RPBE//rev-vdW-DF2 predicts that C2H4(ads) → CH2CH(ads) + H(ads) on the Rh(111) surface (remark: not checked against measurements) has a reaction energy (each species adsorbed separately) of 0.13 eV. rev-vdW-DF2//r2SCAN+rVV10 predicts that the reaction MoO2Cl2 → MoOCl2* + O* at a full inhibitor layer of butanethiol (bound by BuSH → C4H9* + S* + ½ H2; 2.7 per nm²) on clean tungsten (110) surface (cell footprint 1.48 nm²) (remark: not checked against measurements; the inhibitors move aside, over an unknown barrier) has a reaction energy (from the separated reactants to the adsorbed products) of -2.80 eV. rev-vdW-DF2//r2SCAN+rVV10 predicts that the etch step *MoCl3 + *Cl → MoCl4(g) (the Mo is an adatom, and takes Cl from the terrace) on Mo(110) with 3.6 Cl per nm² on its terrace (1.12 nm² cell) (remark: not checked against measurements; the open-shell product is less sure) has a reaction energy (to the separated products) of 5.60 eV and a desorption energy of the gaseous product (from its lowest adsorbed form found) of 5.72 eV. rev-vdW-DF2 predicts that *SiCl2CH2CHCH2 → *SiClCH2CHCH2 + *Cl on the Co/Si-terminated CoSi(100) facet (remark: not checked against measurements) has a reaction energy (each species adsorbed separately) of -0.04 eV. rev-vdW-DF2 predicts that the reaction CH3* → CH2* + H* on Ru(0001) (remark: not checked against measurements) has a reaction energy (each species adsorbed separately) of -0.19 eV. r2SCAN+rVV10//rev-vdW-DF2 gives cleavage of hydrogen from surface-bound CHCHC, with CHCC and H both staying adsorbed, on Al3Ti(110) terminated by aluminum (remark: not checked against measurements) a reaction energy (each species adsorbed separately) of 0.28 eV. RPBE//rev-vdW-DF2 predicts that *CH3C → *CH2C + *H on the N/Ti-terminated TiN(100) facet (remark: not checked against measurements) has a reaction energy (each species adsorbed separately) of 0.61 eV. RPBE//rev-vdW-DF2 predicts that SiCl2CH3* → CH3* + SiCl2* on Si-terminated NbSi2(10-12) (remark: not checked against measurements) has a reaction energy (each species adsorbed separately) of -0.04 eV. rev-vdW-DF2//r2SCAN+rVV10 predicts that the reaction [C6H5O]* + MoO2Cl2 → Cl* + [C6H5O]MoO2Cl at a full inhibitor layer of phenol (bound by phenol + OH* → C6H5O* + H2O; 3.6 per nm²), less one molecule per cell, on amorphous Al2O3 with 7.2 OH/nm² (cell footprint 1.11 nm²) (remark: not checked against measurements; one patch of a glass that a learned potential made; the slab has a lower form) has a reaction energy (from the separated reactants to the adsorbed products) of -0.56 eV and a reaction energy (from the separated reactants to the separated products) of 0.45 eV. optB88-vdW//r2SCAN+rVV10 gives the reaction HfCp(NMe2)3 → C11H22HfN3* + H* (by C-H scission; HfCp(NMe2)3 = (cyclopentadienyl)tris(dimethylamido)hafnium) at a full inhibitor layer of aniline (bound by aniline → C6H6N* + ½ H2; 5.4 per nm²), less one molecule per cell, on clean copper (111) surface (cell footprint 1.48 nm²) (remark: not checked against measurements; a product has no bond to the surface, and might desorb) a reaction energy (from the separated reactants to the adsorbed products) of -0.04 eV. rev-vdW-DF2 predicts that the dissociation of adsorbed CH3CH into adsorbed CH3 and adsorbed CH on the Ru/Si-terminated (110) surface of CsCl-type RuSi (remark: not checked against measurements) has a reaction energy (each species adsorbed separately) of 0.33 eV. r2SCAN+rVV10 predicts that the etch step (*O)3Ti(OH) + HF(g) + H2O(g) → (*O)3TiF + H2O(g) + H2O(g) (HF replacing OH, with H2O as the proton's relay; Ti in place of the reacting Si atom) on α-cristobalite SiO2(101) with 4.9 single silanols per nm² (1.63 nm² cell) (remark: not checked against measurements) has a reaction energy (from the separated reactants to the separated products) of -0.40 eV, a reaction energy (from the separated reactants to the adsorbed products, before desorption) of -1.81 eV and a desorption energy of both gaseous products of 1.41 eV. RPBE//rev-vdW-DF2 gives the reaction AlCl* → Al* + Cl* on Al/Ni-terminated NiAl(110) precovered with 10.7 O per nm² (0.94 nm² of surface per periodic cell) (remark: this method puts whole depositions too far uphill; the surface itself rearranges) a reaction energy (each species adsorbed separately) of 1.72 eV. optB88-vdW//rev-vdW-DF2 predicts that the fragmentation of adsorbed SiI3N(CH3)2 into N(CH3)2 and SiI3 adspecies on Si-terminated t-MoSi2(112) (remark: not checked against measurements) has a reaction energy (each species adsorbed separately) of -1.15 eV. optB88-vdW//r2SCAN+rVV10 gives the reaction Hf(NMe2)4 → C8H23HfN4* + H* (by C-H scission; Hf(NMe2)4 = tetrakis(dimethylamido)hafnium) at a full inhibitor layer of 3-hexyne (bound by hexyne → C6H9* + H*; 2.6 per nm²) on bare C54-TiSi2(001) slab (cell footprint 1.57 nm²) (remark: not checked against measurements; a product has no bond to the surface, and might desorb; the slab has a lower form) a reaction energy (from the separated reactants to the adsorbed products) of 0.49 eV. optB88-vdW//rev-vdW-DF2 predicts that the reaction WBr3* → WBr2* + Br* on Si-terminated tetragonal WSi2(112) (remark: this method puts whole depositions too far uphill) has a reaction energy (each species adsorbed separately) of -0.27 eV. r2SCAN+rVV10//rev-vdW-DF2 gives the elementary step CHCCH* → CHC* + CH* on NiSi(111) with mixed Ni/Si termination (remark: not checked against measurements) a reaction energy (each species adsorbed separately) of 0.72 eV. rev-vdW-DF2 on r2SCAN+rVV10 geometries predicts that the reaction Si-O + HCl → Si-Cl + H-O of one molecule with one Si-O bond in amorphous Si42C10O64 cell representing H-free SiOC with 9 at.% C (3 typical bonds, averaged) (remark: the same calculation in r2SCAN+rVV10 missed its lab check on reaction energies; the glass is a bond-switching model; at some sites the attacked bond doesn't fully break) has a reaction energy (from the free gas and the empty glass, negative if favourable) of 1.08 eV. rev-vdW-DF2 on r2SCAN+rVV10 geometries predicts that the reaction Si-H + HBr → Si-Br + H2 of one molecule with one Si-H bond in a-SiN:H ([H] = 20 at.%, cell composition Si44N62H26) (scissile bond 1.48 Å, one site picked for a low-lying TS, Si reaction center bound to H (1.48 Å), N (1.74 Å), N (1.75 Å) and N (1.78 Å), departing H bound to 1 Si) (remark: the same calculation in r2SCAN+rVV10 missed its lab check on reaction energies; the glass is a bond-switching model) has a reaction energy (from the free gas and the empty glass, with the by-product removed to the gas, negative if favourable) of -0.83 eV. r2SCAN+rVV10//rev-vdW-DF2 predicts that cleavage of bromine from surface-bound SiBr3I, with SiBr2I and Br both staying adsorbed, on TaSi2(10-12) terminated by silicon (remark: not checked against measurements) has a reaction energy (each species adsorbed separately) of -1.56 eV. PBE0-D3(BJ) on r2SCAN+rVV10 geometries gives the reaction Si-N + HF → Si-F + H-N of one molecule with one Si-N bond in glassy Hf2Si2O5N2 (2 typical bonds, averaged) (remark: the same calculation in r2SCAN+rVV10 missed its lab check on reaction energies; a learned potential made the glass; the search is unsure in glasses with a metal; many such bonds gave no path; at some sites the attacked bond doesn't fully break) a reaction energy (from the free gas and the empty glass, negative if favourable) of -0.36 eV. RPBE//rev-vdW-DF2 predicts that the transformation of surface-bound MoO(NH3)Cl2 into surface-bound MoO(HCl)(NH2)Cl on the Mo/N-terminated (001) facet of β-phase Mo2N (remark: this method puts whole depositions too far uphill) has a reaction energy (each species adsorbed separately) of 1.39 eV. rev-vdW-DF2 predicts that CH3CCH(ads) → CH3CC(ads) + H(ads) on ε-TaN(10-11) (N termination) (remark: not checked against measurements) has a reaction energy (each species adsorbed separately) of -0.01 eV. optB88-vdW//r2SCAN+rVV10 predicts that the reaction Ru(tmm)(CO)3 → Ru(tmm)(CO)2* + CO (Ru(tmm)(CO)3 = tricarbonyl(trimethylenemethane)ruthenium) at a full inhibitor layer of bis(dimethylamino)dimethylsilane (bound by SiMe2(NMe2)2 + H* → SiC4H12N* + C2H7N; 1.9 per nm²) on model ruthenium native oxide, disordered RuO2 on Ru(0001), OH density 3.8 per nm² (cell footprint 1.57 nm²) (remark: not checked against measurements; its electronic state is in doubt; one patch of a glass that a learned potential made) has a reaction energy (from the separated reactants to the separated products) of 1.10 eV.